{"formula": "tetragonal HfNb₂Si₂", "sg": "P4/mbm, tetragonal", "xc": "WC", "density of states within about 0.2 eV of the Fermi energy [states/eV per atom]": 0.228}
{"formula": "trigonal La₃N₂S", "sg": "P3̄m1, trigonal", "case": "(112̄0) face, 9.5 Å slab", "xc": "r²SCAN", "average nearest-neighbor distance [Å]": 2.463, "slab thickness between the outermost nuclei [Å]": 8.196, "minimum atomic pair distance r_min [Å]": 2.253}
{"formula": "tetragonal BaCuPS₄", "sg": "I4̄, tetragonal", "case": "neutral point defect V_Cu, 28-atom simulation cell, with respect to the elemental phases", "xc": "GGA-PBEsol", "defect formation energy [eV]": 0.4}
{"formula": "tetragonal Pd₁₂AuSn₃", "sg": "P4/mmm, tetragonal", "case": "neutral point defect V_Pd (site 2 of 5), supercell of 32 atoms", "xc": "GGA-PBEsol", "density of states within about 0.4 eV of the Fermi energy [states/eV per atom]": 0.727}
{"formula": "monoclinic AgNCO", "sg": "P2₁/m, monoclinic", "xc": "HSEsol", "theoretical largest energy gap near the Fermi level [eV]": 3.324, "theoretical energy gap between occupied and unoccupied states [eV]": 3.324}
{"formula": "orthorhombic Nb₈Ir", "sg": "Fmmm, orthorhombic", "case": "(010) face, 9.7 Å slab", "xc": "HSEsol", "theoretical energy gap [eV]": 0.0}
{"formula": "monoclinic Cs₂CaCd₂O₄", "sg": "C2/m, monoclinic", "case": "point defect As_O (6-fold site), 1 of 12 replaced", "xc": "SevenNet-l3i5 (machine-learned potential)", "energy of substitution [eV]": 3.6}
{"formula": "tetragonal ZrTa₂C₃", "sg": "I4/mmm, tetragonal", "case": "(001) face, 13.5 Å slab", "xc": "PET-OMAD-S (machine-learned potential)", "surface energy per unit area [J/m2]": 1.8}
{"formula": "trigonal NaBa₂Ta₃O₉", "sg": "P3̄m1, trigonal", "case": "point defect S_O (4-fold site), 1 of 18 replaced", "xc": "MS1", "density of states within about 0.4 eV of the Fermi energy [states/eV per atom]": 0.208}
{"formula": "monoclinic ScNbFeGe₂", "sg": "C2/m, monoclinic", "xc": "r²SCAN", "average bond length from Ge to its 9 closest atoms [Å]": 2.671}
{"formula": "YFe4Ge2", "sg": "P42/mnm", "case": "(100) surface, 10.7 Å film", "xc": "HSE", "net magnetic moment μ [μB per atom]": 1.5}
{"formula": "triclinic MoCuAl₁₀", "sg": "P1̄, triclinic", "case": "neutral point defect Mo_Al (next to 9 Al and 3 Mo), supercell of 36 atoms", "xc": "r²SCAN", "average outward relaxation of the first-neighbor shell around the defect [Å]": -0.007, "maximum host-atom displacement Δr_max [Å]": 0.102}